[RPBE] N diffusion along the Σ11 (332)[1-10] symmetric tilt grain boundary in bcc Ta (remark: the same calculation in r2SCAN missed its lab check): Arrhenius activation energy for diffusion along [1-10], including any point-defect formation term = 2.07 eV, Arrhenius activation energy for diffusion along [11-3], including any point-defect formation term = 1.92 eV, activation energy in the easiest direction minus the bulk value = 0.53 eV, lowest grain-boundary diffusion activation energy relative to bulk, including the segregation energy = 0.01 eV
[r²SCAN-D4/SMD//B3LYP-D4] aqueous oxidation of the Si-Si bond of SiH(OSiH3)2-SiH3 (a cluster model of silicon's native oxide) by ClO⁻, multistep oxidation in 1 M etchant with 3 extra explicit solvent waters (remark: this method missed its lab check): relative Gibbs energy of the pre-reactive complex (25 °C, separated reactants as zero) = 31.9 kJ/mol, free energy of the Si–O bond-forming transition state TS1 relative to the isolated reactants at 25 °C = 35.1 kJ/mol, free energy of the adduct intermediate relative to the isolated reactants at 25 °C = 11.6 kJ/mol, Gibbs energy of the second transition state relative to the separated reactants (Si-O forms, Si-Si breaks and O-Cl breaks, 25 °C) = 7.3 kJ/mol, G(product complex) − G(separated reactants) at 25 °C = -485.8 kJ/mol
[RPBE on r²SCAN geometries] WSe2 (tungsten selenide), PKA on the Se sublattice, 2H polytype, coordinated by 3 W, 150-atom supercell, T = 0 K, r2SCAN+rVV10 lattice parameters, recoil direction about 3° from [000-1] and 128° from the direction to a bonded neighbor, impact parameter 0.2 Å with the W atom 4.9 Å ahead, single trajectory at a recoil energy of 46.9 eV (remark: not checked against measurements; run without spin, though a magnetic state lies lower): total formation energy of the relaxed residual defects = 8.09 eV
[r²SCAN-D4//ωB97X-D3(BJ)] gas-phase ion-pair formation e⁻ + Sn(tBu)(NMe2)2 → Sn(tBu)(NMe2)⁻ + NMe2⁺ (rearranged) + e⁻ (remark: not checked against measurements): thermochemical threshold at 0 K = 6.42 eV
[r²SCAN+rVV10] CH4 on chlorinated α-Al2O3(0001) (terminal Cl: 5.1 nm⁻², bridging OH: 5.1 nm⁻²), intact molecule, surface coverage 0.73 nm^-2: shortest adsorbate-surface H(ads)···Cl(surf) contact (non-bonded) = 3.19 Å, largest-magnitude change in C-H bond length on adsorption (signed) = 0.001 Å
[TASK on r²SCAN geometries] W-doped InGaZnO4 (R3m, 6.25% of Ga sites, 7.7×10²⁰ cm⁻³), Ga, Zn in separate layers, ordered array of neutral dopants, undoped-host r2SCAN cell, site point group 3m, SOC off (remark: the same calculation in HSE06 missed its lab check; another form is close in energy, and other methods may prefer it): Burstein–Moss shift of the undoped host at the same electron concentration in the rigid-band approximation = 0.922 eV, m*_opt (undoped host, rigid bands, same electron concentration) = 0.402 m₀, unscreened intraband plasma energy ħω_p of the dopant-free host with the Fermi level rigidly shifted to the same electron density = 1.62 eV
[DFT (r2SCAN)] hexagonal Pd2Si (palladium silicide) in P-62m, Fe2P prototype, [0001] tensile loading, all other stresses zero: minimum eigenvalue of the acoustic tensor at 10% tensile strain = 18.3 GPa
[ωB97X-D3(BJ)] gaseous Cr(CO)5(SMe2), name: pentacarbonyl(dimethyl sulfide)chromium: ∠(C–Cr–S)_max = 179 °
[PBEsol on HSE06 geometries] monoclinic ZrO2 in P21/c, substitutional vanadium on the Zr site, charge -2, spin 3/2, about C1 symmetry, nucleus: O with 2 Zr at 1.99 to 2.08 Å and 1 V at 2.17 Å, 2.17 Å from the atom with the most spin: a_iso(¹⁷O) = 3.12 MHz, anisotropic ¹⁷O hyperfine coupling constant b (A∥ = a + 2b) = -0.28 MHz, eQV_zz/h at the ¹⁷O nucleus = -1.21 MHz, ∫(ρ↑ − ρ↓) dV over the atom's Voronoi cell = 0.030 electrons
[r²SCAN+rVV10] 1L-SnTe in the SnS-type phase, at +2% strain along the armchair axis with the other axis held, in a form that is relaxed from a start with the two planes slid opposite ways, and the metals close together between the chalcogens, on the polar form's lattice (remark: not checked against measurements): E − E_polar = 123.68 meV per 4-atom cell
[r²SCAN on HSE06 geometries] wurtzite AlN in P63mc, B on Al's site next to Li on Al's site, charge -1, spin 1/2, about C1 symmetry, nucleus: B with 4 N at 1.60 to 1.67 Å, part of the defect, 1.6 Å from the atom with the most spin: nuclear quadrupole coupling constant of ¹¹B = 0.35 MHz, ∫(ρ↑ − ρ↓) dV over the atom's Voronoi cell = -0.016 electrons
[rev-vdW-DF2] atomic H coadsorbed with 9.4 preadsorbed CO per nm² on Rh(211), A = 1.07 nm²: q_ads (Bader) = -0.10 e, work-function difference between the surface with and without the adsorbate = 0.08 eV, largest harmonic frequency of the adsorbed species = 1163 cm^-1